Calculated properties

formula; space group; system; method; remark; result
the reaction PtO(cod)* → PtO* + cod* on Pt(111); -; cod: 1,5-cyclooctadiene; harmonic transition-state theory on r²SCAN+rVV10//rev-vdW-DF2; "the same calculation in rev-vdW-DF2 missed its lab check on barriers; a much lower path may exist; DFT didn't follow the whole path"; "log10(k1/s⁻¹), forward step, T = 200 °C -5.5; log10(k1/s⁻¹), forward step, T = 300 °C -2.3; log10(k1/s⁻¹), forward step, T = 400 °C -0.1; log10 of the reverse rate coefficient in s⁻¹ per surface site at 300 °C, for unit coverages of the reacting species 2.6"
amorphous multicomponent oxide with In, Ga and Zn cations in a mole ratio of 2:1:3; -; "O atom (bonded to 2 In and 2 Zn; 3.78 Å from the defect) at an O vacancy holding one H (charge +1; as H on metal; the missing O was bonded to 2 In and 2 Zn; nearest metals Zn at 1.8 Å, In at 2.0 Å, In at 2.5 Å, Zn at 2.7 Å and In at 3.5 Å)"; r2SCAN meta-GGA; "not checked against measurements; a learned potential made the glass; without the cell's charged background, about 0.2 eV higher per unit of positive charge; with the core hole its sign may differ"; "initial-state contribution to the O 1s binding energy shift from the average over O atoms in the defect-free film 0.93 eV; initial-state chemical shift of the O 1s XPS binding energy from the same atom's defect-free value 0.09 eV"
amorphous In-Ga oxide (In:Ga = 1:5); -; Ga atom (bonded to 4 O at 1.84 to 1.88 Å) (the higher in coupling of 2 such), defect-free, quenched sample 6; HSE06 on r²SCAN geometries; "such values missed their lab check; a learned potential made the glass"; ⁷¹Ga QCC (C_Q) 19.9 MHz
m-zirconium(IV) oxide; -; defect pair of niobium substituting for zirconium and a vacancy on the oxygen sublattice (Nb_{Zr}–V_{O}), charge 0, spin 1/2, on the O site with 4 Zr at a mean 2.21 Å, about C1 symmetry, nucleus: Nb with 6 O at 2.04 to 2.26 Å, part of the defect and with the most spin; PBEsol on HSE06 geometries; "transition-metal guests' couplings missed their lab check; the orbital term is left out, and may be large"; axial part (A∥ − A_iso)/2 of the niobium-93 hyperfine tensor -74.1 MHz
MoN; Pnma; interstitial Os; RPBE on r²SCAN geometries; "not checked against measurements; the perfect host can distort, which makes this less sure"; dissolution energy of Os, referenced to bulk Os 7.58 eV
the reaction Ni(PF3)4(g) + SiCl4(g) + 2 H2(g) → NiSi(s) + 4 PF3(g) + 4 HCl(g); -; -; rev-vdW-DF2; this method missed its lab check, putting depositions too far uphill; "Gibbs free energy of reaction at 200 °C and 1 bar partial pressure of each gas 0.50 eV; Gibbs free energy of reaction at 300 °C and 1 bar partial pressure of each gas -0.14 eV; Gibbs free energy of reaction at 400 °C and 1 bar partial pressure of each gas -0.78 eV"
amorphous Ga-Zn-O with Ga:Zn = 5:1; -; O atom (bonded to 2 Ga and 1 Zn at 1.82 to 2.02 Å), no defects, quench #5; r2SCAN meta-GGA; "such values missed their lab check; a learned potential made the glass"; "oxygen-17 quadrupolar coupling C_Q 3.60 MHz; asymmetry parameter η of the electric field gradient tensor 0.59"
the reactant complex of the gas-phase protolysis SiH2I2 + HN(CH3)2 → SiH2IN(CH3)2 + HI; -; singlet; r²SCAN-D4//ωB97X-D3(BJ); not checked against measurements; enthalpy relative to the separated reactants at 298 K -33.2 kJ mol⁻¹
zirconium(IV) carbide; Fm3̄m, no. 225; iron substituting for zirconium (Fe_{Zr}), chemical potentials bounded by the elemental phases or spontaneous vacancy formation, competing compounds not considered; r2SCAN meta-GGA; not checked against measurements; "solution energy of Fe under Zr-rich conditions, relative to bulk Fe 4.25 eV; solution energy of Fe under C-rich conditions, relative to bulk Fe 3.10 eV"
amorphous In-Zn-O with In:Zn = 1:2; -; "O atom (of a hydroxyl; neighbours Zn at 2.03 Å (which has 5 O), Zn at 2.05 Å (4 O), In at 2.26 Å (6 O); H at 0.969 Å; 0.97 Å from the defect) at interstitial H (charge +1; as a hydroxyl; nearest metals Zn at 2.4 Å, Zn at 2.4 Å, Zn at 2.5 Å, Zn at 2.6 Å and In at 2.8 Å)"; LAK on r²SCAN geometries; "such values missed their lab check; a learned potential made the glass"; "oxygen-17 quadrupolar coupling C_Q -6.75 MHz; asymmetry parameter η of the electric field gradient tensor 0.30"
amorphous multicomponent oxide with In, Ga and Zn cations in a mole ratio of 1:1:4; -; metal atom (of those within 4 Å) whose 1s level changes most at interstitial H (charge +1); r2SCAN meta-GGA; "such values missed their lab check; a learned potential made the glass; some sites include a lasting rearrangement of the glass"; "⁶⁷Zn nuclear quadrupole coupling constant C_Q (mean absolute value, 14 sites with Zn in that position) 24.4 MHz; lower end of the range of ⁶⁷Zn C_Q magnitudes across 14 sites occupied by zinc 7.1 MHz; ⁶⁷Zn NMR quadrupolar coupling magnitude abs(C_Q), highest of 14 Zn sites 56.7 MHz; standard deviation (1σ) of the magnitude of the ⁶⁷Zn quadrupolar coupling constant C_Q over 14 Zn sites 14.1 MHz; average magnitude of C_Q(⁷¹Ga) over 4 such Ga sites 14.7 MHz; minimum magnitude of C_Q(⁷¹Ga) over 4 such Ga sites 7.6 MHz"
vapor-phase V(NCO)₄ splitting into neutral V(NCO)₃ and NCO fragments; -; -; r²SCAN-D4//ωB97X-D3(BJ); "not checked against measurements; a structure keeps a stray imaginary mode"; bond dissociation energy at 0 K 3.64 eV